Simulation summary

| Crystal | Case | Functional | Remark | Energy of a shear domain wall (Frenkel-Kontorova model) [eV/nm] | Energy of a tensile domain wall (Frenkel-Kontorova model) [eV/nm] | Width of a tensile domain wall (Frenkel-Kontorova model) [nm] |
|---|---|---|---|---|---|---|
| WSSe bilayer undergoing AbA BcB → AbA CaC interlayer sliding, layers Se-W-S (lower) and S-W-Se (upper) counted from the bottom | under a vertical pressure of 8 GPa, sites lettered from the bottom, anions in capitals | LDA | not checked against measurements | 2.053 | 3.222 | 3.17 |
| bilayer of HfSSe (S-Hf-Se from the bottom) on HfSSe (Se-Hf-S from the bottom) sliding from AcB CaB to AcB AbC stacking | sites lettered from the bottom, anions in capitals | LDA | not checked against measurements | 0.603 | 0.949 | 7.74 |
| sliding vdW homobilayer of GaSe (0° twist, initial stacking AbbA BccB, final stacking AbbA CaaC) | under a vertical pressure of 2 GPa, sites lettered from the bottom, anions in capitals | r2SCAN+rVV10 | not checked against measurements | 1.013 | 1.645 | 4.96 |
| antiparallel-stacked MgBr2 bilayer (interlayer sliding, AbC AcB → AbC BaC) | sites lettered from the bottom, anions in capitals | optB86b-vdW | not checked against measurements; sensitive to the choice of valence shells | 0.411 | 0.670 | 5.69 |